Sc at the (10-11)[1-210] symmetric tilt grain boundary of hcp Ru, most compressed Ru substitutional site, solute coverage 1/0.66 nm⁻² by r2SCAN (remark: this method missed its lab check) => segregation energy from a substitutional site in bulk Ru (negative if bound) 0.11 eV
In-Ga-Zn oxide (amorphous, 5:1:6 metal atomic ratio), In atom (neighbours O at 2.01, 2.09, 2.12 and 2.18 Å; nearest metal Zn at 2.92 Å; 2.03 Å from the defect) at an O vacancy (charge +1; the missing O was bonded to 2 In, 1 Ga and 1 Zn; nearest metals Ga at 1.8 Å, In at 2.0 Å, Zn at 2.4 Å, In at 2.7 Å and In at 3.6 Å) by LAK on r2SCAN geometries (remark: not checked against measurements; a learned potential made the glass; the isotropic part lacks core polarization; this form is never the stable one in HSE06) => isotropic ¹¹⁵In hyperfine coupling 625 MHz, principal ¹¹⁵In hyperfine value (smallest in size) 573 MHz, principal ¹¹⁵In hyperfine value (middle in size) 588 MHz, principal ¹¹⁵In hyperfine value (largest in size) 716 MHz
Si(100)-(2×1), with one Cl on each dimer atom, methylsilane adsorbed, 1.18 nm² cell, gas at 10 Pa by transition-state theory on r2SCAN+rVV10 (remark: not checked against measurements) => log10 of the equilibrium fractional coverage by the intact molecule, ignoring reactions (250 °C) -9.1
uncovered (111) face of copper, O atom (in Cl3MoO; bonded to Mo) of the adsorbed product of the step MoOCl4 → MoOCl3* + Cl*, surface coverage 1.14 nm⁻² by PBEsol ΔSCF on r2SCAN+rVV10 geometries (remark: not checked against measurements; may be in another magnetic state; the product may have lower forms) => core-level O 1s binding-energy shift (relative to O bonded to Mo in gaseous MoOCl4, after adding the adsorbate-free surface's work function) -3.98 eV
InGaZnO4 quenched into the amorphous state at 270 K ps⁻¹, O atom (bonded to 1 In, 1 Ga and 2 Zn; 3.14 Å from the defect) at an O vacancy holding two H (charge +2; as one H on metal and a hydroxyl; the missing O was bonded to 1 In, 1 Ga and 2 Zn; nearest metals Ga at 1.8 Å, Zn at 2.1 Å, In at 2.3 Å, Zn at 2.5 Å and Zn at 3.3 Å) by r2SCAN (remark: not checked against measurements; a learned potential made the glass; without the cell's charged background, about 0.2 eV higher per unit of positive charge; with the core hole its sign may differ) => initial-state O 1s binding-energy shift (relative to its element's mean in the defect-free film) 0.48 eV, initial-state O 1s binding-energy shift (relative to the same atom without the defect) 0.14 eV
aqueous [Cu(C2H3O3)(H2O)4]⁺, octahedral, doublet, ligand bound by 1 alcohol OH and 1 carboxyl O, protonated at coordinated alcohol O; ligand, in any protonation state: glycolate by ωB97M-V/SMD//B3LYP-D4 with no outer waters => intrinsic atomic orbital charge on Cu 1.45 e, intrinsic atomic orbital charge on the glycolate ligand -0.73 e, mean intrinsic atomic orbital charge per water ligand 0.07 e, intrinsic atomic orbital charge on the most positive H 0.442 e, spin population on Cu 0.79
fluorinated (-111) facet of m-HfO2 carrying 18.3 F per square nanometre, ligand transfer F* + HCOOH → HCOO* + HF, which hands HCOO to a top Hf atom (originally bonded to 5 F and 3 O), 1.31 nm^2 surface supercell by rev-vdW-DF2//r2SCAN+rVV10 (remark: r2SCAN+rVV10 missed its lab check on barriers; the product has a lower form; the saddle may be that of another motion; the starting site has a lower form; the surface is metastable, as it has a lower form) => overall barrier (largest rise from any state to a later one, desorption included) 1.66 eV
α-cristobalite SiO2(101) with 4.9 single silanols per nm², ordered monolayer of the silanetriol C6H7F9O3Si (O-H* + R-Si(OH)3 → O-Si(OH)2R* + H2O, R = 1H,1H,2H,2H-perfluorohexyl), 2.45 molecules per nm², 1 per cell by optB88-vdW on rev-vdW-DF2 geometries (remark: not checked against measurements; the silanes aren't cross-linked) => reaction energy per molecule (from the uncoated surface and the gas, negative if favourable) -1.51 eV
organosilicate glass (SiCOH) with one methyl group to each Si (modelled as Si22C22O33H66), reaction Si-CH3 + H2O → Si-OH + CH4 of one molecule with one Si-CH3 bond, at one 1.84 Å bond picked as typical, with the attacked Si bonded to 3 O and 1 C, and the leaving C to 3 H and 1 Si at angles of 111°, 111° and 111° to the bond, with the molecule beside it, before it reacts by r2SCAN+rVV10 (remark: the glass is a bond-switching model) => Bader charge of the attacked Si 3.16 e, Bader charge of the leaving C -0.81 e, Bader charge of the molecule's O -1.27 e, Bader charge of the transferred H 0.62 e
MoO2I2 on Mo(110) by optB88-vdW//rev-vdW-DF2 (remark: the same calculation in rev-vdW-DF2 missed its lab check on binding energies) => harmonic free energy of adsorption at 10 Pa (200 °C) -4.66 eV, harmonic free energy of adsorption at 10 Pa (300 °C) -4.36 eV, harmonic free energy of adsorption at 10 Pa (400 °C) -4.06 eV
pristine TiN(100), reaction [C4H10O3P]* + Ru(chd)(CO)3 → [C4H10O3P]Ru(chd)(CO)2* + CO (Ru(chd)(CO)3 = tricarbonyl(1,3-cyclohexadiene)ruthenium) at a full inhibitor layer of butylphosphonic acid (bound by BuPO3H2 → PC4H10O3* + ½ H2; 5.6 per nm²), less one molecule per cell,, simulation cell cross-section 1.78 nm² by rev-vdW-DF2//r2SCAN+rVV10 (remark: not checked against measurements; from a constrained structure, not a true saddle) => transition-state energy (relative to the separated reactants) 4.20 eV, activation barrier (from the adsorbed state) 4.67 eV
the sixth transition state in the aqueous cleavage of the Si-N bond of Si(NH2)2F-NHSiH3 (a cluster model of silicon nitride) by HF, 6 further explicit waters, etchant at 1 mol/L, associative path; at this point: H transfer by ωB97M-V/SMD//B3LYP-D4 => Si-N Wiberg bond order (bond to the leaving group) 0.43, intrinsic atomic orbital charge on the central Si 1.84 e, intrinsic atomic orbital charge on the leaving N -0.92 e
GaN(0001) with θ(OH) = 0.75 and θ(H2O) = 0.25 per top-layer Ga atom, reaction OH* + BuSH → SBu* + H2O (BuSH = butanethiol), 1.05 nm² slab cell, gas phase at 10 Pa by transition-state theory on rev-vdW-DF2//r2SCAN+rVV10 (remark: this method missed its lab check on sticking probabilities; a lower path may exist; other bonds change too; the polar slab has an unscreened field; the slab has a lower form) => Arrhenius activation energy of the reaction from the adsorbed state (250 °C) 1.05 eV, log10 of the rate constant of the reaction from the adsorbed state in s⁻¹ (250 °C) 0.4, log10 of the reverse rate constant in s⁻¹ (250 °C) 2.0, log10 of the reaction probability per collision (250 °C) -12.4
4H-SiC, complex of F replacing C and N replacing C, 4H polytype, charge -1, spin 1/2, on the hexagonal site of C and the quasi-cubic site of C, about C1 symmetry, nucleus: C with 4 Si at 1.87 to 1.93 Å, 4.71 Å from the atom with the most spin by r2SCAN on HSE06 geometries (remark: in a test radical the isotropic part was over 25% off the all-electron value) => isotropic ¹³C hyperfine coupling a 40.9 MHz, axial ¹³C hyperfine coupling b (A∥ = a + 2b) 3.76 MHz
vapor-phase conversion of TiI4 and SiCl4 into TiClI3 and SiCl3I by exchange of ligands by CCSD(T)//ωB97X-D3(BJ) (remark: not checked against measurements) => reaction enthalpy at 298 K 16.7 kJ/mol
bare β-Si3N4 (0001) surface, O atom (in C5H7O2; bonded to C, and to Si of the surface; accepting an H bond from N; one of 2 alike) of reacted acetylacetone (enol) (split into C5H7O2 (on N and Si) and H (on N)), surface coverage 0.67 nm⁻² by PBEsol ΔSCF on r2SCAN+rVV10 geometries (remark: its lab check passed, but had no case like this; the surface is metastable, as it has a lower form; other products may be lower) => core-level O 1s binding energy (from the vacuum level of the adsorbate-free surface, calibrated to one measured line) 537.32 eV
Al7BN8 in Cm, Zr replacing B, chemically ordered alloy by DD-RSH-CAM => distance from the Zr atom to its nearest neighbour, N (charge -2) 2.08 Å, displacement of the Zr atom from the lattice site (charge -2) 0.31 Å
fluorinated α-Al2O3(0001), with 10.2 F per nm², top Al atom (originally bonded to 3 F and 3 O) carrying 2 CH3 (the surface has 2 F fewer), in a rebuilt form of the surface, 1.37 nm² cell by r2SCAN+rVV10 (remark: a state may be metastable; the starting site has a lower form; the surface has many rebuilt forms, and lower ones may exist) => Bader charge of the Al atom 2.47 e, total Bader charge of the ligands -1.48 e, outward displacement of the Al atom 0.46 Å, length of the Al atom's shortest bond to the surface 1.84 Å, number of the Al atom's remaining bonds to the surface 2
In-Ga-Zn oxide (amorphous, 2:1:1 metal atomic ratio), O atom (bonded to 1 In, 1 Ga and 1 Zn; 3.59 Å from the defect) at an O vacancy holding two H (charge +2; as one H on metal and a hydroxyl; the missing O was bonded to 4 In; nearest metals In at 2.0 Å, In at 2.3 Å, In at 2.4 Å, In at 2.7 Å and In at 3.6 Å) by LAK on r2SCAN geometries (remark: such values missed their lab check; a learned potential made the glass) => quadrupole coupling C_Q of ¹⁷O 5.26 MHz
rock-salt MgO with 8 Sr for Mg in 16 formula units, one quasi-random cell, stress-free, space group P1, pseudocubic axes a ≤ b ≤ c, single domain at 0 K and fixed strain by LDA (remark: the same calculation in r2SCAN+rVV10 missed its lab check; r2SCAN+rVV10 misses the rise in permittivity seen in real (Be,Mg)O films) => lowest principal static permittivity 12.6, middle principal static permittivity 14.4, highest principal static permittivity 15.5
sulfur–xenon neutral-atom pair in isolation, different orbitals for different spins, lowest state found by scalar-relativistic CCSD(T) (remark: unlike r2SCAN's) => net number of unpaired spins (0.6 Å apart) 4, net number of unpaired spins (2.6 Å apart) 0.00
monoclinic ZrO2 in P21/c, Te on O's site, in its lowest form at each charge by DD-r2SCAN (remark: not checked against measurements) => relaxation volume (charge 0) 11.2 Å³, slope of the formation energy with tensile biaxial strain in the (001) plane (charge 0) -471 meV/%, slope of the formation energy with tensile strain under uniaxial stress along [100] (charge 0) -60 meV/%
clean (010)-oriented NiSi surface (Pnma convention, b shorter than a and c), surface Ni atom (bonded to 4 Si, and to S of the adsorbate; 0.2 Å above the adsorbate-free surface's top heavy atom) beside intact adsorbed EtSH, surface coverage 0.89 nm⁻² by PBEsol ΔSCF on r2SCAN+rVV10 geometries (remark: its lab check passed, but had no case like this; the thin slab distorts; the surface is metastable, as it has a lower form; its calibration, in a metal, may not carry over; at best metastable, as a reacted form is lower) => core-level Ni 2p3/2 binding energy (from the Fermi level, calibrated to one measured line) 853.05 eV
Ta on Pt(110) in pseudomorphic registry by r2SCAN+rVV10 (remark: this method missed its lab check on wetting; the program warned about an electronic state; the slab's magnetism may be an artefact) => energy per atom to add monolayer 1 from the unstrained bulk metal (negative if it wets) -0.93 eV, energy per atom to add monolayer 2 from the unstrained bulk metal 0.42 eV, energy per atom to add monolayer 3 from the unstrained bulk metal -0.05 eV, change in surface energy from the first monolayer, against the bulk metal -1.37 J/m², binding energy per atom of the first monolayer against free atoms (positive if bound) 9.24 eV, energy per atom to bury the first monolayer under the substrate's top layer -1.27 eV